Formula	Space group	Method	Calculated direct QP gap (G₀W₀+SOC) [eV]	Calculated G₀W₀+SOC gap difference Eg(direct) − Eg(fundamental) [eV]
Zn3MgTe4	P-4m2, #115	G₀W₀@r2SCAN (with r2SCAN's spin-orbit coupling added)	2.57	0.00
NaSb	P21/c, #14	G₀W₀@r2SCAN (with r2SCAN's spin-orbit coupling added)	1.29	0.18
LaRbSe2	R-3m, #166	G₀W₀@r2SCAN (with r2SCAN's spin-orbit coupling added)	3.91	0.41
HfSr2Li2Se5	C2/m, #12	G₀W₀@r2SCAN (with r2SCAN's spin-orbit coupling added)	2.38	0.34
HgMg2Te3	I-4m2, #119	G₀W₀@r2SCAN (with r2SCAN's spin-orbit coupling added)	1.96	0.00
CaSrGe	P4/nmm, #129	G₀W₀@r2SCAN (with r2SCAN's spin-orbit coupling added)	1.16	0.06
PbTi2SnO6	Amm2	G₀W₀@r2SCAN (with r2SCAN's spin-orbit coupling added)	3.03	0.00
Ca2BiO2(AsO4)	Cmc21	G₀W₀@r2SCAN (with r2SCAN's spin-orbit coupling added)	5.05	0.01
tetragonal BiLaOS2	-	G₀W₀@r2SCAN (with r2SCAN's spin-orbit coupling added)	0.84	0.00
Ga4SnSb2Te	I-42m	G₀W₀@r2SCAN (with r2SCAN's spin-orbit coupling added)	0.41	0.00
ZnCdSeS	R3m, #160	G₀W₀@r2SCAN (with r2SCAN's spin-orbit coupling added)	1.85	0.00
CaCl2-type calcium bromide	Pnnm, #58	G₀W₀@r2SCAN (with r2SCAN's spin-orbit coupling added)	7.42	0.00
MgAg2SiS4	I-42m, #121	G₀W₀@r2SCAN (with r2SCAN's spin-orbit coupling added)	3.01	0.03
Al2Mo3O12	Pbcn	G₀W₀@r2SCAN (with r2SCAN's spin-orbit coupling added)	6.64	0.05
Al2Na7Sb5	P21/m, #11	G₀W₀@r2SCAN (with r2SCAN's spin-orbit coupling added)	1.22	0.16
CaAl2Si2-type Mg2BaAs2	P-3m1, #164	G₀W₀@r2SCAN (with r2SCAN's spin-orbit coupling added)	2.49	0.51
BeHg3Se4	I-42m, #121	G₀W₀@r2SCAN (with r2SCAN's spin-orbit coupling added)	0.65	0.00
In2Bi2Se5	P3m1, #156	G₀W₀@r2SCAN (with r2SCAN's spin-orbit coupling added)	0.43	0.00
potassium thiotellurite	P-3, #147	G₀W₀@r2SCAN (with r2SCAN's spin-orbit coupling added)	4.42	0.02
Rb2SHBr	P21/m, #11	G₀W₀@r2SCAN (with r2SCAN's spin-orbit coupling added)	6.17	0.00
NbLaCaSrO6	Pc, #7	G₀W₀@r2SCAN (with r2SCAN's spin-orbit coupling added)	5.88	0.11
Sr6N3Cl2F	P-3m1, #164	G₀W₀@r2SCAN (with r2SCAN's spin-orbit coupling added)	3.28	0.12
Nb2Sr6O11	P1, #1	G₀W₀@r2SCAN (with r2SCAN's spin-orbit coupling added)	5.75	0.06
6H-perovskite MgBa3Sb2O9	-	G₀W₀@r2SCAN (with r2SCAN's spin-orbit coupling added)	5.53	0.00
MgP2	Pna21, #33	G₀W₀@r2SCAN	2.56	0.26
Mg2HgCdSe4	I-42m	G₀W₀@r2SCAN (with r2SCAN's spin-orbit coupling added)	2.28	0.00
Sb3O2F5	P2/c, #13	G₀W₀@r2SCAN (with r2SCAN's spin-orbit coupling added)	6.07	0.01
Li2CdSiS4	Pmn21	G₀W₀@r2SCAN (with r2SCAN's spin-orbit coupling added)	4.62	0.05
AgSc5S8	F-43m	G₀W₀@r2SCAN (with r2SCAN's spin-orbit coupling added)	2.84	0.00
Sn3S4	C2/m, #12	G₀W₀@r2SCAN (with r2SCAN's spin-orbit coupling added)	0.80	0.00
cubic disodium tungstate	-	G₀W₀@r2SCAN (with r2SCAN's spin-orbit coupling added)	7.90	0.00
HgAg2SiSeS3	Cm, #8	G₀W₀@r2SCAN (with r2SCAN's spin-orbit coupling added)	1.58	0.17